DFT-r2SCAN run on Ru2TaGe (I4/mmm) finished: formation energy per atom = -0.36 eV/atom
r2SCAN+rVV10 run on Na2TcI6 (No. 148) finished: formation energy per atom = -0.77 eV/atom
r2SCAN+rVV10 run on NaPbI3 (No. 161) finished: formation energy per atom = -1.00 eV/atom
r2SCAN+rVV10 run on C14H12N2S4 (No. 14) finished: formation energy per atom = 0.04 eV/atom
DFT-r2SCAN run on KAl(NH2)4 (C2221) finished: formation energy per atom = -0.57 eV/atom
DFT-r2SCAN run on Nb4FeGe (P4/mcc) finished: formation energy per atom = -0.17 eV/atom
DFT-r2SCAN run on Sr2AgAu4Al3 (P-4m2) finished: formation energy per atom = -0.61 eV/atom
DFT-r2SCAN run on SrScIn4O8 (No. 160) finished: formation energy per atom = -2.25 eV/atom